r2SCAN predicts that HfPtSr₂O₆ (P2₁/c) has a heat of formation of -2.70 eV/atom. r2SCAN gives Ti4IrS8 (C2/m) a minimum titanium–sulfur bond distance d_min of 2.37 Å and a minimum iridium–sulfur bond distance d_min of 2.39 Å. r²SCAN + spin-orbit coupling predicts that SbOF3 (Cmcm) has a valence-band spin splitting Δv of 0.00 meV, a linear spin-splitting coefficient for holes of 0.00 eV Å, a spin-orbit-induced spin splitting in the conduction band of 0.00 meV and a linear spin-splitting coefficient of the conduction band of 0.00 eV Å. r²SCAN+rVV10 shifted to the HSE06 gap predicts that BiEu₂BaNa₃Sb₂ (Amm2) has a real part of the refractive index for E ∥ a at 589 nm of 3.10, a n (E ∥ b, λ = 589 nm) of 3.11 and a refractive index nc at 589 nm of 2.88. r²SCAN+U gives PtFeO₄ (Cmmm) an intraband plasma frequency of 2.39 eV, an rms electron group velocity at EF of 2.42 ×10⁵ m/s, a ρλ of 22.3 ×10⁻¹⁶ Ω m², a min. plasma freq. of 1.51 eV, a maximum plasma energy ħω_p of 2.77 eV and a resistivity scaling figure of merit ρλ for the best axis of 17.1 ×10⁻¹⁶ Ω m². r2SCAN predicts that Pd₂RuY₈ (C2/m) has an EFG tensor eigenvalue Vzz for Ru of -4.78 ×10²¹ V/m², a η of the EFG at Ru of 0.28, a magnitude of the Ru quadrupole coupling constant of 53.1 MHz, a highest-frequency Ru NQR line of 15.7 MHz, an EFG tensor eigenvalue Vzz for Pd of -8.40 ×10²¹ V/m² and a η of the EFG at Pd of 0.32. r2SCAN predicts that RhTi₂Zr (Immm) has a heat of formation of -0.43 eV/atom. r²SCAN+rVV10 shifted to the HSE06 gap gives PuAc₂Rb₃S₆ (C2/m) a 589 nm index of refraction with vibration direction nearly normal to (001) of 1.97, a n (E ∥ b, λ = 589 nm) of 2.08 and a n(589 nm) at 3° from the a axis of 2.08. r2SCAN predicts that V9GaGeSi (Pmm2) has an average net Bader charge per V atom of 0.45 e, an average net Bader charge per Ga atom of -1.18 e, an average net Bader charge per Ge atom of -1.42 e and an average net Bader charge per Si atom of -1.48 e. r²SCAN+rVV10 shifted to the HSE06 gap gives SnBiNa₂Br₈ (P2/m) a refractive index in the long-wavelength limit of 2.63, a high-frequency dielectric constant ε∞ of 6.92, a 589 nm refractive index of 2.16, an optical anisotropy Δn in the long-wavelength limit of 1.262, a 589 nm birefringence of 0.435 and an optical absorption edge at 1 μm⁻¹ (direct transitions only) of 0.84 eV. r2SCAN predicts that ZrGe₂O₆ (P3̄1m) has an effective hole mass parallel to the ab plane of 5.0 m₀ and a hole eff. mass (c direction) of 1.1 m₀. r²SCAN+rVV10 predicts that C₁₃H₇F₆N₅ (C2/c) has an atomic volume of 10.2 Å3/atom. r2SCAN gives InPd₅S (P4/mmm) an EFG tensor eigenvalue Vzz for In of -0.93 ×10²¹ V/m², a η of the EFG at In of 0.00, a magnitude of the In quadrupole coupling constant of 17.3 MHz, a highest-frequency In NQR line of 2.88 MHz, an EFG tensor eigenvalue Vzz for S of 1.42 ×10²¹ V/m² and a η of the EFG at S of 0.00. r2SCAN gives Pd₂Ba₆O (P2₁/c) a heat of formation of -0.85 eV/atom. r2SCAN gives Mo₂Nb₃Ta₂ (C2/m) an average net Bader charge per Ta atom of 0.16 e, an average net Bader charge per Nb atom of 0.28 e and an average net Bader charge per Mo atom of -0.58 e. r2SCAN gives Sn₂In₃Sr₂ (C2/m) a perceptual lightness L* of 82, an a* (CIELAB colour) of 0.00, a colour coordinate b* of -2 and a CIELAB chroma C* of 2. r²SCAN+rVV10 gives C₁₁H₁₀ClCuN₃O₂ (P1̄) a computed direct gap Eg^dir of 1.36 eV. r2SCAN predicts that Sr2Cu4ZnSi3 (P-4m2) has a N(EF) of 0.43 per eV per atom. r2SCAN gives BiSr₂F₂ (I4/mmm) a ħω_p (intraband, unscreened) of 4.35 eV, a minimum Drude plasma frequency over polarization directions of 0.04 eV, a ħω of the lowest plasmon of 2.57 eV, a spectral width of the transmission window above the plasmon of 1.15 eV, a −ε1/ε2 at 633 nm of 1.6 and a solar-weighted absorptance of an optically thick sample of 43 %. r2SCAN predicts that RhGeF6 (P-1) has an elastic modulus c44 of 40.5 GPa, an elastic modulus c55 of 50.4 GPa, an elastic modulus c66 of 30.1 GPa, an elastic modulus c14 of 20.5 GPa, an elastic modulus c15 of -11.6 GPa and an elastic modulus c16 of 1.8 GPa. r2SCAN predicts that Zn₅PtLa₆ (Cmmm) has a position of the reflectivity dip of 660 nm and a reflectance at the dip minimum of 58 %. r2SCAN gives AgTiZr₂N (P4/mmm) a position of the reflectivity dip of 520 nm and a reflectance at the dip minimum of 47 %. r2SCAN predicts that K3Ba2PuO6 (C2/m) has a conduction-band density-of-states effective mass of 26 m₀, a conduction band effective density of states Nc at room temperature of 3.4e+21 cm^-3, an energy separation to the next conduction band of the same spin of 0.41 eV, a valence-band hole effective mass of 8.8 m₀, a hole density-of-states effective mass of 8.8 m₀ and an effective valence band density of states (300 K) of 6.6e+20 cm^-3. r2SCAN predicts that Mg5Pd6In (Immm) has an intraband plasma frequency of 6.45 eV, an rms electron group velocity at EF of 8.32 ×10⁵ m/s, a ρλ of 10.4 ×10⁻¹⁶ Ω m², a min. plasma freq. of 5.77 eV, a maximum plasma energy ħω_p of 7.01 eV and a resistivity scaling figure of merit ρλ for the best axis of 9.21 ×10⁻¹⁶ Ω m².